Calculated properties

| formula | symmetry | method | remark | result |
|---|---|---|---|---|
| Cu(C2SO4F3)2·4H2O | P-1, no. 2 | HSE06 hybrid DFT | - | theoretical direct gap Eg^dir 4.89 eV |
| La3Ag2In4 | C2/m, no. 12 | r2SCAN meta-GGA | - | N(EF) 0.52 per eV per atom |
| TiTaMoCo | F-43m, no. 216 | r2SCAN meta-GGA | - | elastic stiffness C11 358 GPa; elastic stiffness C12 117 GPa; elastic stiffness C44 84.6 GPa |
| BiNiTeO6 | P-31c, no. 163 | r2SCAN meta-GGA | - | mean Ni spin moment together with the spin it induces in its surroundings 1 Bohr magnetons |
| PdPtCu2 | Cmmm, no. 65 | r2SCAN meta-GGA | metallic, and in good metals electrons carry most of the heat | B/G 3.48; longitudinal sound velocity 4.50 km s⁻¹; speed of sound (transverse waves) 2.05 km s⁻¹; vm 2.31 km s⁻¹; Debye temperature TD 290 K; minimum phonon thermal conductivity 0.85 W/(m·K) |
| Yb2ScNbO6 | Fm-3m | r2SCAN meta-GGA | - | V/N 12.8 A^3/atom |
| La2Rh4PdSb3 | P-4m2, no. 115 | r2SCAN meta-GGA | - | mean La Bader volume 21.7 Å3; mean Rh Bader volume 20.5 Å3; mean Pd Bader volume 18.8 Å3; mean Sb Bader volume 21.8 Å3 |
| Zr4Rh3Pt | Pm | r2SCAN meta-GGA | metallic, and in good metals electrons carry most of the heat | B/G 4.00; longitudinal sound velocity 4.70 km s⁻¹; speed of sound (transverse waves) 2.03 km s⁻¹; vm 2.30 km s⁻¹; Debye temperature TD 259 K; minimum phonon thermal conductivity 0.70 W/(m·K) |
| Ca3Pd4Ge2 | C2/m | r2SCAN meta-GGA | - | CIE 1976 lightness 78; a* 2; colour coordinate b* 14; chroma C* 14 |
| Ni6RhGa | C2/m, no. 12 | r2SCAN meta-GGA | - | magnetization M 0.52 μ_B/atom |
| Sc2Au6In | C2/m, no. 12 | r2SCAN meta-GGA | - | mean Sc Bader volume 10.4 Å3; mean Au Bader volume 21.7 Å3; mean In Bader volume 16.4 Å3 |
| YCo5P3 | Pnma, no. 62 | r2SCAN meta-GGA | - | N(EF) 0.38 per eV per atom |